Calculated properties

formula; symmetry; case; theory; remark; result
glassy HfSiO4; -; reaction Si-O + H2S → Si-SH + H-O of one molecule with one Si-O bond, single bond site chosen for a low-lying transition state (Si–O, 1.63 Å), Si attacked with 4 O bonded, O leaving with 1 Si and 1 Hf bonded at 121° to the bond, at the transition state; r2SCAN+rVV10; "a learned potential made the glass; other bonds change too; the highest of 2 saddles"; "distance from the attacked Si to the leaving O 2.53 Å; distance from the attacked Si to the molecule's S 2.23 Å; distance from the molecule's S to the transferred H 2.93 Å; distance from the leaving O to the transferred H 0.98 Å"
CH2CHNH2(ads) → CHCHNH2(ads) + H(ads) on Al-terminated Ni2Al3(10-11); -; -; harmonic transition-state theory on rev-vdW-DF2; "this method missed its lab check on barriers; a much lower path may exist"; "log10 of the forward rate constant in s⁻¹ (200 °C) -1.4; log10 of the forward rate constant in s⁻¹ (300 °C) 1.2; log10 of the forward rate constant in s⁻¹ (400 °C) 3.1; log10 of the backward rate constant in s⁻¹ (300 °C, per site at unit coverages) 1.6; log10 of the reaction probability per collision from the gas (300 °C) 0.0"
zircon (ZrSiO4); -; P at an interstitial site, growth conditions chosen to minimise the dopant's formation energy, P chemical potential 0 eV referenced to the element; r2SCAN with HSE06 band edges; "a lower state may be missing; the guest may have taken a host atom's site; an unsure finite-size correction; not checked against measurements"; formation energy with Fermi level at valence band top (charge +5) -9.89 eV
β-Ga2O3; C2/m; N on O's site, charge +1, at a 3-fold site of O, Cs symmetry, atom: the defect's N, with 1 O and 3 Ga as neighbours; DFT-r2SCAN; -; "on-site force constant (stiffest axis, with all other atoms held) 21.8 eV/Å²; on-site force constant (middle axis, with all other atoms held) 21.5 eV/Å²; on-site force constant (softest axis, with all other atoms held) 17.2 eV/Å²"
non-crystalline Ga-Zn oxide of metal composition Ga:Zn = 1:2; -; "Zn atom (bonded to 4 O; 3.67 Å from the defect) at an O vacancy (charge +2; the missing O was bonded to 1 Ga and 3 Zn; nearest metals Zn at 2.1 Å, Ga at 2.3 Å, Zn at 2.5 Å, Zn at 2.7 Å and Zn at 2.9 Å)"; LAK on r2SCAN geometries; "such values missed their lab check; a learned potential made the glass; includes a lasting rearrangement of the glass"; quadrupole coupling C_Q of ⁶⁷Zn 48.3 MHz
fluorinated monoclinic HfO2(001), with 7.6 bridging F per nm²; -; F atom (bonded to Hf of the surface) of reacted SiF4 (split into F3Si (on Hf and O) and F (on Hf)), coverage 0.95 per nm²; r2SCAN on r2SCAN+rVV10 geometries; "one of several forms of this termination; the surface is metastable, as it has a lower form; other products may be lower"; "Bader charge of F (ground state) -0.68 e; Bader charge of F (with the core hole, counting its charge) 0.04 e; adsorbate's gain of Bader electrons with the core hole (which overstates the charge transfer) 0.25"
non-crystalline Ga-Zn oxide of metal composition Ga:Zn = 2:1; -; "O atom (bonded to 3 Ga; 3.90 Å from the defect) at an O vacancy (charge +2; the missing O was bonded to 3 Ga; nearest metals Ga at 2.7 Å, Ga at 2.7 Å, Ga at 3.3 Å, Zn at 3.3 Å and Ga at 3.3 Å)"; DFT-r2SCAN; "not checked against measurements; a learned potential made the glass; without the cell's charged background, about 0.2 eV higher per unit of positive charge; with the core hole its sign may differ"; "initial-state O 1s binding-energy shift (relative to its element's mean in the defect-free film) 0.20 eV; initial-state O 1s binding-energy shift (relative to the same atom without the defect) -0.02 eV"
adsorbed Al(CH3)Cl2 on the Al-terminated ZrAl3(110) slab in the D0₂₃ structure; -; -; RPBE//rev-vdW-DF2; the same calculation in rev-vdW-DF2 missed its lab check on binding energies; "harmonic free energy of adsorption at 10 Pa (200 °C) 0.20 eV; harmonic free energy of adsorption at 10 Pa (300 °C) 0.46 eV; harmonic free energy of adsorption at 10 Pa (400 °C) 0.71 eV"
amorphous SiO2 between W(110) electrodes with 1.8 more O per nm²; -; "O atom (bonded to 1 Si at 1.58 Å and 1 Al at 1.74 Å with an angle of 142°; bonded to the added Al; 3.6 Å into the amorphous SiO2 from the electrode's outer plane) at Al on Si's site (3.0 Å into the amorphous SiO2 from the electrode's outer plane) in a stack"; r2SCAN ΔSCF; "atoms' shifts narrowly missed their lab check; one small model of the interface; the stack has a lower, rebuilt form; includes a wider rearrangement of the stack; the shift's zero is unsure by a few tenths of an eV"; core-level O 1s binding-energy shift (relative to the mean line 3 to 5.5 Å from the metal in the amorphous SiO2 without the defect) -1.10 eV
4H-SiC; P63mc, No. 186; Al substituting for C, k-type C site, M = 1 μB (q = +2), M = 2 μB (q = +1), metastable structure at q = +1; DFT-r2SCAN; "the same atoms are lower as another defect; a lower electronic state was found; the spin is unsure; such values missed their lab check"; "relaxation energy (charge +2, from the geometry of charge +1) 0.56 eV; Huang Rhys factor (charge +2, from the geometry of charge +1) 15; effective phonon energy (charge +2, along the +2/+1 configuration coordinate) 34 meV; relaxation energy (charge +1, from the geometry of charge +2) 0.99 eV; Huang Rhys factor (charge +1, from the geometry of charge +2) 35; effective phonon energy (charge +1, along the +2/+1 configuration coordinate) 26 meV"
the gas-phase protolysis Co(acac)2 + H2O2 → Co(acac)(OOH) + Hacac; -; Hacac: acetylacetone (enol), acac: acetylacetonate; collision-limit rate theory on ωB97M-V//ωB97X-D3(BJ); "this method missed its lab check on rates; no saddle was found, and the real rate may be far lower"; "log10 of an upper bound on the reaction probability per collision (100 °C, high-pressure limit) -12.3; log10 of an upper bound on the reaction probability per collision (200 °C, high-pressure limit) -9.3; log10 of an upper bound on the reaction probability per collision (300 °C, high-pressure limit) -7.3; log10 of an upper bound on the reaction probability per collision (400 °C, high-pressure limit) -5.9"
otherwise hydrogen-covered germanium (111) surface; -; reaction F* + H* → HF(g) (recombinative desorption) at two neighbouring top atoms (Ge-F and Sn-H), lateral cell area of 1.25 nm²; HSE06-D3(BJ)//r2SCAN+rVV10; not checked against measurements; "reaction energy (to the separated products) 1.52 eV; reaction energy (to the adsorbed products, before desorption) 1.18 eV; desorption energy of the gaseous product 0.34 eV"
non-crystalline In-Ga oxide of metal composition In:Ga = 3:1; -; "O atom (bonded to 1 In and 2 Ga; 3.26 Å from the defect) at interstitial H (charge -1; as a hydroxyl; nearest metals Ga at 2.7 Å, Ga at 2.7 Å, In at 2.8 Å, In at 2.8 Å and Ga at 3.2 Å)"; DFT-r2SCAN; "not checked against measurements; a learned potential made the glass; metals trap two of the electrons, and in HSE06 such forms are almost never as stable as charge +1; includes a lasting rearrangement of the glass; without the cell's charged background, about 0.2 eV higher per unit of positive charge; with the core hole its sign may differ"; "initial-state O 1s binding-energy shift (relative to its element's mean in the defect-free film) 0.55 eV; initial-state O 1s binding-energy shift (relative to the same atom without the defect) 0.12 eV"
monoclinic ZrO2; -; Ir substituting for Zr, charge -3, atom: O with 1 Ir at 2.07 Å and 3 Zr at 2.11 to 2.25 Å, 2.1 Å from the defect; DFT-r2SCAN; -; "Bader charge of O (ground state) -1.25 e; change in the Bader charge of O (from the perfect crystal) 0.11 e"
CO2 adsorbed on Ir(211) precovered with 9.1 O per nm²; -; 1.09 nm² cell; rev-vdW-DF2; "this method missed its lab check on clean surfaces; the layer has a lower arrangement that the search missed; the search may have missed a lower arrangement of the layer; it binds differently on the clean surface"; change in adsorption energy from the clean surface (positive if weaker) 0.37 eV
added oxygen atom in amorphous Ni50Zr50; -; in one cell, at the highest saddle of the easiest endless path, with nearby atoms Ni 1.99, Zr 2.08, Zr 2.21, Zr 2.46, Zr 2.50 Å away, without zero-point energy; RPBE on rescaled r2SCAN geometries; "not checked against measurements; a site's energy may be too low, if the glass itself settled; a most stable site has a host atom moved to another place, and a lower one may have been missed; for H in metallic glasses such barriers are mostly above the measured ones; a learned potential made the glass"; activation energy of diffusion 1.56 eV
Si2N2O; Cmc21, No. 36; Mn substituting for Si, charge +1, spin 1, about C1 symmetry, nucleus: N with 1 Mn at 1.76 Å and 2 Si at 1.76 Å, 1.76 Å from the atom with the most spin, the higher in isotropic coupling's size of 2 such; PBEsol on HSE06 geometries; the sign means little, as η is near 1; quadrupole coupling eQVzz/h of ¹⁴N 1.23 MHz
W_3 on a bare (110)-oriented rutile TiO2 substrate; -; minimum-energy surface-parallel geometry; r2SCAN+rVV10; depends on the slab's thickness; "shortest W-W distance within the cluster 2.38 Å; shortest distance to a surface O atom 1.97 Å; net Bader charge on the cluster 1.81 e; net Hirshfeld spin moment on the cluster 0.4 μB; adhesion energy against the free cluster frozen in this shape (positive if bound) 7.97 eV"
reaction Al(CH3CH(CH2)CH3)(acac)* → Al(CH3CH(CH2)CH3)* + acac* on Al/Cu-terminated η2-CuAl(001) (axes b < c < a); -; acac: acetylacetonate; optB88-vdW//rev-vdW-DF2; this method puts whole depositions too far uphill; reaction energy (each species adsorbed separately) 1.29 eV
t-Hf0.5Zr0.5O2 (001) slab in vacuum (P42/nmc, 8 cation layers); -; 2 O replaced (2 F for each) per 26 Å² surface cell per side, layer-by-layer Hf/Zr ordering, indices of the 3.6 × 3.6 × 5.2 Å bulk cell; HSE06 on r2SCAN+rVV10 geometries; "not checked against measurements; it may have no barrier to the lower form; only metastable; the k-mesh can miss a band edge"; "electron affinity (from the bulk band edge, face with the higher vacuum level) 3.65 eV; electron affinity (from the bulk band edge, face with the lower vacuum level) 3.61 eV"
step MoBr* → Mo* + Br* on the Si-terminated Mo3Si(110) surface with a Si precoverage of 14.8 nm⁻²; -; lateral cell area: 1.35 nm²; harmonic transition-state theory on rev-vdW-DF2; "this method missed its lab check on clean surfaces' barriers; the surface itself rearranges; the layer has a lower arrangement that the search missed; the layer rearranges into a higher form than its reference, and a lower one may exist"; "log10 of the forward rate constant in s⁻¹ (200 °C) 3.9; log10 of the forward rate constant in s⁻¹ (300 °C) 5.3; log10 of the forward rate constant in s⁻¹ (400 °C) 6.3; log10 of the backward rate constant in s⁻¹ (300 °C, per site at unit coverages) 12.7"
non-crystalline In-Zn oxide of metal composition In:Zn = 5:1; -; "O atom (bonded to 3 In and 1 Zn; 3.69 Å from the defect) at interstitial H (charge +1; as a hydroxyl; nearest metals Zn at 2.4 Å, In at 2.6 Å, In at 2.7 Å, In at 3.0 Å and In at 3.1 Å)"; LAK on r2SCAN geometries; "such values missed their lab check; a learned potential made the glass"; quadrupole coupling C_Q of ¹⁷O 3.34 MHz
gaseous ZrCl3(NMe2); -; name: trichloro(dimethylamido)zirconium; binary-encounter-Bethe (BEB) theory on G0W0 levels//ωB97X-D3(BJ); not checked against measurements; "peak total electron-impact ionization cross section 22.7 Å²; electron energy at the peak of the ionization cross section 71 eV"
siloxane-bridged bare (0001) termination of α-quartz SiO2; -; "C atom (in C3H9Si; bonded to 3 H and Si; one of 3 alike) of the adsorbed product of the step SiMe3(NMe2) → SiMe3* + NMe2*, adsorbed at a surface density of 0.70 × 10¹⁴ per cm²"; r2SCAN ΔSCF on r2SCAN+rVV10 geometries; "not checked against measurements; the product may have lower forms"; "core-level C 1s binding-energy shift (relative to C bonded to 3 H and Si in gaseous SiMe3(NMe2)) -0.13 eV; initial-state part of the C 1s shift (relative to C bonded to 3 H and Si in gaseous SiMe3(NMe2)) 0.55 eV; final-state (screening) part of the C 1s shift (relative to C bonded to 3 H and Si in gaseous SiMe3(NMe2)) -0.68 eV"